Computed values

amorphous phase of In-Ga-Zn-O with 2:1:3 cation stoichiometry, O atom (bonded to 1 Ga and 3 Zn; 2.15 Å from the defect) at an O vacancy (charge +2; the missing O was bonded to 2 Ga and 1 Zn; nearest metals Ga at 1.4 Å, Zn at 2.2 Å, Ga at 2.5 Å, Zn at 2.7 Å and Zn at 2.8 Å) by r²SCAN (remark: such values missed their lab check; a learned potential made the glass; includes a lasting rearrangement of the glass) -> ¹⁷O QCC (C_Q) 3.02 MHz, quadrupole asymmetry parameter η 0.71
amorphous oxide of In and Ga in the atomic ratio 1:2, O atom (bonded to 3 Ga at 1.84 to 1.90 Å), defect-free, quenched sample 7 by HSE06 on r2SCAN geometries (remark: such values missed their lab check; a learned potential made the glass) -> ¹⁷O QCC (C_Q) 6.32 MHz
amorphous oxide of In and Ga in the atomic ratio 1:5, O atom (bonded to 3 Ga at 1.83 to 1.99 Å), defect-free, quenched sample 7 by HSE06 on r2SCAN geometries (remark: such values missed their lab check; a learned potential made the glass; the sign means little, as η is near 1) -> ¹⁷O QCC (C_Q) -5.05 MHz
amorphous oxide of Ga and Zn in the atomic ratio 1:1, O atom (bonded to 1 Ga and 3 Zn; 4.00 Å from the defect) at an O vacancy (charge +2; the missing O was bonded to 2 Ga and 2 Zn; nearest metals Ga at 2.2 Å, Zn at 2.4 Å, Zn at 2.5 Å, Ga at 2.6 Å and Ga at 3.2 Å) by r²SCAN (remark: such values missed their lab check; a learned potential made the glass) -> ¹⁷O QCC (C_Q) 2.64 MHz, quadrupole asymmetry parameter η 0.57
amorphous In-Ga-Zn oxide (In:Ga:Zn = 2:3:1), O atom (bonded to 1 In and 2 Ga; to 1 In, 2 Ga and 1 Zn without the defect; 2.37 Å from the defect) at an O vacancy (charge +2; the missing O was bonded to 1 In and 2 Ga; nearest metals Ga at 2.0 Å, In at 2.0 Å, Ga at 3.0 Å, Ga at 3.1 Å and Ga at 3.5 Å) by r²SCAN (remark: such values missed their lab check; a learned potential made the glass; the sign means little, as η is near 1) -> ¹⁷O QCC (C_Q) 4.98 MHz, quadrupole asymmetry parameter η 0.94
amorphous oxide of In and Ga in the atomic ratio 2:1, O atom (bonded to 2 In and 1 Ga; 1.54 Å from the defect) at interstitial H (charge +1; as a hydroxyl; nearest metals In at 2.5 Å, In at 2.6 Å, In at 2.8 Å, Ga at 2.8 Å and In at 3.1 Å) by HSE06 on r2SCAN geometries (remark: such values missed their lab check; a learned potential made the glass; the sign means little, as η is near 1) -> ¹⁷O QCC (C_Q) -2.35 MHz
amorphous oxide of In and Zn in the atomic ratio 1:2, O atom (bonded to 2 In and 2 Zn at 1.94 to 2.44 Å), defect-free, quenched sample 6 by HSE06 on r2SCAN geometries (remark: such values missed their lab check; a learned potential made the glass) -> ¹⁷O QCC (C_Q) 2.94 MHz
amorphous phase of In-Ga-Zn-O with 10:1:1 cation stoichiometry, O atom (bonded to 1 In, 1 Ga and 1 Zn; 2.76 Å from the defect) at interstitial H (charge +1; as a hydroxyl; nearest metals In at 2.7 Å, In at 2.7 Å, In at 2.7 Å, In at 3.2 Å and In at 3.2 Å) by r²SCAN (remark: such values missed their lab check; a learned potential made the glass; the structure isn't a minimum in HSE06) -> ¹⁷O QCC (C_Q) -4.25 MHz, quadrupole asymmetry parameter η 0.85